{"formula": "Ba₂Pt₃", "sg": "Cmce, orthorhombic", "xc": "r2SCAN", "ρλ along the worst axis [×10⁻¹⁶ Ω m²]": 79.0}
{"formula": "Ba3Si3ON5Cl", "sg": "Cc", "xc": "r2SCAN shifted to the HSE06 gap", "direct absorption onset at α = 1 μm⁻¹ [eV]": 3.90, "theoretical energy difference ΔE (absorption onset minus band gap) [eV]": 1.12, "direct absorption onset at α = 10 μm⁻¹ [eV]": 5.02, "optical absorption coefficient for vertical transitions at a wavelength of 589 nm [per μm]": 0.00, "ideal solar cell efficiency η (thickness L = 0.5 μm, direct absorption) [%]": 0.9}
{"formula": "MnFeNi₄", "sg": "C2/m, monoclinic", "xc": "r2SCAN", "per-atom electron population of the occupied Mn(3d) states": 5.7, "manganese 3d band centre (filled states only, Fermi level at zero) [eV]": -2.44, "per-atom electron population of the occupied Fe(3d) states": 6.6, "iron 3d band centre (filled states only, Fermi level at zero) [eV]": -3.23, "per-atom electron population of the occupied Ni(3d) states": 8.8, "nickel 3d band centre (filled states only, Fermi level at zero) [eV]": -2.10}
{"formula": "YMg₃Ru", "sg": "P2₁/m, monoclinic", "xc": "r2SCAN", "partial DOS of Y 4d states at EF per eV and Y atom": 0.72, "partial DOS of Ru 4d states at EF per eV and Ru atom": 0.83}